Crystal  Case  Method  Result
gaseous Sb(NHMe)3  -  PBE0-D3(BJ)  minimum Sb-N distance from the central atom to a ligand 2.022 angstrom; upper end of the range of central Sb to ligand N distances 2.032 angstrom; IAO partial charge of the central Sb atom 1.12 e; Bader charge of the central Sb atom 1.59 e
gaseous Sb(NMe2)3  name: tris(dimethylamido)antimony  ωB97X-D3(BJ)  center-to-ligand d_min(Sb–N) 2.010 angstrom; maximum centre-to-ligand Sb–N distance 2.026 angstrom; minimum N-Sb-N angle 92 degrees; maximum N–Sb–N valence angle 106 degrees